SrTi4(PO4)6 (space group R-3, rhombohedral), p-type carriers by HSE06 + SOC (remark: The holes are so heavy that they may hop rather than move in bands, which the calculation assumes) → maximum S²σ/τ at 300 K 5.2 ×10¹⁰ W/(m K² s), maximum S²σ/τ at 600 K 4.5 ×10¹⁰ W/(m K² s), maximum S²σ/τ at 900 K 4.5 ×10¹⁰ W/(m K² s)
SrMgAsF (space group P4/nmm, tetragonal), T = 600 K by DFT-r2SCAN → median vg of heat-carrying phonons along the κ_max direction 1.7 km/s, median τph (heat carriers, highest-κ direction) 2.6 ps
β-GaO(OH) (space group Pmn21) by DFT-r2SCAN (remark: signs depend on the cell's orientation) → SHG tensor component d32 -0.91 pm/V, SHG tensor component d31 0.86 pm/V, SHG tensor component d33 -0.19 pm/V
ZnO (space group P63mc, hexagonal) by DFT-r2SCAN (remark: signs depend on the cell's orientation) → ionic contribution to the Pockels coefficient r33 -0.54 pm/V, ionic contribution to the Pockels coefficient r13 0.08 pm/V, ionic contribution to the Pockels coefficient r51 0.19 pm/V
C4H6ClCuN10 (space group P2/c) by r2SCAN + SOC (remark: The undoped crystal's own electrons and holes change the coefficient by 10 μV/K or more up to 10¹⁸ per cm³ at 300 K, up to 10²⁰ at 600 K and up to 10²⁰ at 900 K, and the second set's often at heavier doping and lower temperature too. Those values hang on the gap, and on giving electrons and holes the same relaxation time. r2SCAN usually makes a gap too narrow. HSE06 gives these bands a gap of 1.34 eV; The holes are so heavy that they may hop rather than move in bands, which the calculation assumes) → ni(300 K) 1.2e+17 cm⁻³, ni(600 K) 2e+19 cm⁻³, ni(900 K) 1.3e+20 cm⁻³
La3AsO3 (space group C2/m), at 600 K by DFT-r2SCAN → lattice contribution to the thermal conductivity parallel to a 1.2 W/mK, lattice thermal conductivity κl in the b direction 2.1 W/mK, c-axis lattice thermal conductivity 1.1 W/mK
PrOI (space group P4/nmm), at 300 K by r2SCAN+rVV10 → median vg of heat-carrying phonons along the κ_max direction 1.7 km/s, median τph (heat carriers, highest-κ direction) 14 ps
Nb2RuPdSn2 (space group I-42d) by DFT-r2SCAN (remark: signs depend on the cell's orientation) → ionic contribution to the Pockels coefficient r63 1.06 pm/V, ionic contribution to the Pockels coefficient r41 0.87 pm/V
BiIn3S6 (space group P21/m, monoclinic) by r2SCAN and r2SCAN+rVV10 → static εr 43
ZnInGaS4 (space group I-4, tetragonal), T = 300 K by DFT-r2SCAN → lattice contribution to the thermal conductivity parallel to a 9.3 W/mK, lattice thermal conductivity κl in the b direction 9.3 W/mK, c-axis lattice thermal conductivity 12 W/mK
PbGe(PO4)2 (space group C2/c, monoclinic), T = 300 K by DFT-r2SCAN → a-axis lattice thermal conductivity of a single 100 nm grain 0.94 W/mK, phonon thermal conductivity in the b direction inside one 100 nm grain 1.9 W/mK, phonon thermal conductivity in the c direction inside one 100 nm grain 1.4 W/mK
TiRhSn (space group Cm) by DFT-r2SCAN (remark: signs depend on the cell's orientation) → ionic contribution to the Pockels coefficient r33 -0.09 pm/V, ionic contribution to the Pockels coefficient r23 0.82 pm/V, ionic contribution to the Pockels coefficient r51 1.03 pm/V, ionic contribution to the Pockels coefficient r42 0.31 pm/V, ionic contribution to the Pockels coefficient r31 -1.25 pm/V, ionic contribution to the Pockels coefficient r21 0.84 pm/V